First-principles data

Crystal, Symmetry, Case, Theory, Remark, Result, lab value
GaSe, "I4/mmm, no. 139", -, r2SCAN-L, -, density of states within about 0.2 eV of the Fermi energy 0.120 states/eV per atom, -
β-cristobalite SiO2, "I-42d, no. 122", +6.75% shear strain between [100] and [001], r2SCAN, -, average electron effective mass 0.55 m₀, "SiO2 (amorphous): electron mass 0.5 m_e (film, tunnelling effective mass, thermally grown thin oxide, Fowler-Nordheim tunnelling)"
Ir2TiCuAl2, "P4mm, no. 99", -, PET-OMat-S (machine-learned potential), without LO-TO splitting, highest Γ-point phonon frequency 363 1/cm, -
MgLa2, "I4/mmm, no. 139", at 3 GPa, PET-MAD-S 1.6 (machine-learned potential), -, volume per atom 29.9 Å^3/atom, -
SrPd4O8, "R-3m, no. 166", on the lattice of SrNi4O8, r2SCAN, "doubtful: the cells may be in different spin or electronic states, so their differences needn't come from the stated change", density of states within about 0.4 eV of the Fermi energy 0.704 states/eV per atom, -
HfZr2TiN4, C2, -, r2SCAN, -, density of states within about 0.4 eV of the Fermi energy 0.353 states/eV per atom; ΔE vs. Pmmm order -6.847 meV atom⁻¹, -
VRuCrPt, "Pmmm, no. 47", -, r2SCAN, -, formation energy per atom -0.18 eV atom⁻¹, -
BaLuLiS2Te, Cmcm, -, r2SCAN, -, calculated lowest direct bandgap 1.652 eV, -